DFT results

compound  case  functional  remark  smallest-magnitude principal component of A(²⁷Al) [MHz]  ²⁷Al principal hyperfine constant Aii (middle in magnitude) [MHz]  largest-magnitude principal value of the ²⁷Al hyperfine tensor [MHz]
α-Al2O3  carbon incorporated on the aluminum sublattice (CAl), charge 0, spin 1/2, about C3 symmetry, nucleus: Al with 6 O at 1.83 to 2.12 Å, 3.17 Å from the atom with the most spin, mean of 3 alike  HSE06 hybrid DFT  the isotropic part lacks core polarization  12.2  12.3  16.6